Calculated properties

| formula | symmetry | case | functional | remark | result |
|---|---|---|---|---|---|
| ScCuZrSe₄ | Imma | neutral Se vacancy (V_Se) (next to 1 Cu, 2 Sc and 1 Zr), supercell size: 28 atoms | r²SCAN+D3(BJ) | doubtful | total spin moment per cell 0.444 μB; maximum local spin moment 0.091 μB |
| BaZnAlSi₂ | I-4m2 | neutral Al vacancy (V_Al), supercell size: 25 atoms | HISS | - | density of electronic states g(E) within roughly 0.4 eV on either side of the Fermi level 0.216 states/eV per atom |
| NaAg₁₁Sb₄O₁₆ | P2 | - | HSE06 | - | ρ_calc 7.227 g/cm3; ⟨d_NN⟩ 2.107 Å; unit-cell parameter a 7.104 Å; lattice constant b 7.200 Å; unit cell dimension c 8.772 Å; angle β between the conventional lattice vectors a and c 90.28 deg |
| Zn8SSe7 | P3m1 | Cl substituting for Se (site 3 of 7), 1 in 21 | HSE06 | - | theoretical E_LUMO − E_HOMO 0.000 eV |
| CaLaPt₄ | F-43m | Ni substituting for Pt (Ni_Pt), sublattice concentration 1/16 | HSE06 | - | energy of substitution 1.2 eV |
| Pd₇Ag₆ | R-3m | - | PET-MAD-S 1.6 (machine-learned potential) | - | cell volume per atom 17 Å³ per atom |
| MgZn₃S₂Te₂ | Pm | neutral Zn vacancy (V_Zn) (site 2 of 3), supercell size: 32 atoms | r²SCAN | - | average outward displacement of the defect's nearest neighbors 0.056 Å; displacement d_max of the most displaced host atom 0.168 Å |
| Sc₃MnNi₂(110) surface | P4/mmm | slab thickness = 6.6 Å | r²SCAN | - | surface energy γ 1.4 J m⁻² |
| K₂CdSbH(100) surface | P2₁/m | slab thickness = 7.1 Å | HSE06 | - | surface energy γ 0.1 J m⁻² |
| Ag4Cu | I4/m | (110) surface, 13.4 Å film | HSE06 | doubtful: it includes the strain energy of another functional's geometry | surface energy γ 1.0 J m⁻² |
| CaCo₂SiGe | I4mm | neutral Ca vacancy (V_Ca), supercell size: 25 atoms | r²SCAN | - | density of electronic states g(E) within roughly 0.4 eV on either side of the Fermi level 0.478 states/eV per atom |
| HfTi₄C₂N₃(001) surface | C2/m | slab thickness = 9.7 Å | PBEsol | - | WF 3.8 eV |